First-principles data

crystal & system & method & remark & result \\
\hline
hydroxylated α-Al₂O₃(0001) (15.3 bridging OH/nm²) & W atom (in F4W; bonded to 4 F, and to 3 O of the surface) of the adsorbed product of the step O-H* + O-WF5* → (O)2WF4* + HF (earlier: WF6 binds at O-H and loses F as HF), coverage 0.73 × 10¹⁴ cm⁻² & HSE06 ΔSCF on r2SCAN+rVV10 geometries & not checked against measurements; the product may have lower forms; less sure, as electrons probably drifted into a level that the hole pulls down; less sure for a transition metal in a compound & shift in W 4f7/2 core ionisation energy relative to tungsten attached to 6 F in WF₆ gas -5.23 eV \\
bare W(110) & W atom (in F3W; bonded to 3 F, and to 2 W of the surface) of the adsorbed product of the step WF4* → WF3* + F* (earlier: WF6 dissociates at its bond to F, then the fragment gives F to the face), coverage 0.88 per nm² & PBEsol ΔSCF on r2SCAN+rVV10 geometries & not checked against measurements; the product may have lower forms; less sure for a transition metal in a compound & work-function-corrected W 4f7/2 binding energy shift vs. W with 6 bonded F neighbours in WF₆ vapour (Φ of the adsorbate-free surface added) -8.35 eV \\